Within rev-vdW-DF2, NiCl₂ on Si-terminated NiSi₂(111) with 5.2 preadsorbed CH₃ per nm² (1.15 nm² cell) (remark: this method missed its lab check on clean surfaces; an adsorbed state may be short-lived; it may split as it lands) is found to have an adsorption energy (negative values indicate binding) of -3.00 eV and a coverage-induced change in adsorption energy from the clean surface (positive if weaker) of 0.18 eV.
Si₂H₆ on Cl-precovered Rh(211) (5.6 Cl/nm²) (1.07 nm² cell) was studied in rev-vdW-DF2 (remark: this method missed its lab check on clean surfaces; an adsorbed state may be short-lived; only a state on top of the layer, and a chemisorbed one may have been missed; it may split as it lands), where its adsorption energy (negative values indicate binding) equals -0.32 eV.